DFT results

formula  symmetry  theory  remark  result  experiment
zircon-type LuVO4  -  hybrid DFT (HSE06)  -  κph(300 K) along a from HSE06 Boltzmann transport calculations 5.97 W/mK; phononic thermal conductivity κph parallel to the crystallographic b axis at 300 K from the BTE at the HSE06 level 5.97 W/mK; c-axis lattice thermal conductivity at 300 K from the Boltzmann transport equation with HSE06 7.39 W/mK; phonon mean-free-path at a normalised accumulated thermal conductivity of 0.5 at 300 K (Peierls–Boltzmann equation, HSE06) 26.5 nm; average isotopically pure lattice thermal conductivity at 300 K (BTE, HSE06) 6.45 W/mK; proportion of heat-carrying phonon scattering due to 4-phonon interactions at 300 K (Peierls-Boltzmann equation, HSE06 hybrid functional) 7.0 %  thermal conductivity 7.5 W/(m K) (single crystal, along a, undoped, approximate literature average), thermal conductivity 9.77 W/(m K) (zircon type, along c)
orthorhombic Li2SiO3  Cmc2_1, orthorhombic  hybrid DFT (HSE06)  -  κph(300 K) along a from HSE06 Boltzmann transport calculations 9.68 W/mK; phononic thermal conductivity κph parallel to the crystallographic b axis at 300 K from the BTE at the HSE06 level 10.92 W/mK; c-axis lattice thermal conductivity at 300 K from the Boltzmann transport equation with HSE06 14.15 W/mK; phonon mean-free-path at a normalised accumulated thermal conductivity of 0.5 at 300 K (Peierls–Boltzmann equation, HSE06) 40.1 nm; average isotopically pure lattice thermal conductivity at 300 K (BTE, HSE06) 11.73 W/mK; proportion of heat-carrying phonon scattering due to 4-phonon interactions at 300 K (Peierls-Boltzmann equation, HSE06 hybrid functional) 7.3 %  -
Sn5Se7  C2/m  HSE06+D3  without scattering by electrons  κph(300 K) along a from HSE06 Boltzmann transport calculations 0.75 W/mK; phononic thermal conductivity κph parallel to the crystallographic b axis at 300 K from the BTE at the HSE06 level 1.76 W/mK; c-axis lattice thermal conductivity at 300 K from the Boltzmann transport equation with HSE06 0.63 W/mK; κph at 300 K along the most thermally conductive direction, from the BTE at the HSE06 level 1.76 W/mK; average isotopically pure lattice thermal conductivity at 300 K (BTE, HSE06) 1.05 W/mK  -
orthorhombic Sc2S3  Fddd, orthorhombic  hybrid DFT (HSE06)  -  κph(300 K) along a from HSE06 Boltzmann transport calculations 5.35 W/mK; phononic thermal conductivity κph parallel to the crystallographic b axis at 300 K from the BTE at the HSE06 level 5.13 W/mK; c-axis lattice thermal conductivity at 300 K from the Boltzmann transport equation with HSE06 4.99 W/mK; phonon mean-free-path at a normalised accumulated thermal conductivity of 0.5 at 300 K (Peierls–Boltzmann equation, HSE06) 55.8 nm; average isotopically pure lattice thermal conductivity at 300 K (BTE, HSE06) 5.17 W/mK; proportion of heat-carrying phonon scattering due to 4-phonon interactions at 300 K (Peierls-Boltzmann equation, HSE06 hybrid functional) 3.7 %  -